Simulation summary

When GdCo3Ni2 (space group P6/mmm, no. 191) is calculated with r2SCAN, the density is 9.08 g/cm³, the energy above competing phases is 44 meV/atom, the cohesive energy is 4.72 eV/atom and the states at Fermi level is 0.96 per eV per atom.